DFT results

1. cinnabar-type HgO, Ge-on-Hg substitution, 1 in 12: MS-B86bl computed largest eigenvalue gap in the neighborhood of the Fermi level 0.378 eV, computed energy gap between occupied and unoccupied states 0.000 eV; vs experiment: undoped HgO (Pnma): band gap 2.19 eV (photoconductivity)
2. (11-20)-oriented YNi2CuGa4 surface (R-3m), 6.1 Å film: DFT (PBEsol) work function 4.38 eV